KLiO [Cmce], (001) facet, thickness t = 12.8 Å by DFT-HSE06 → ionization energy 4.93 eV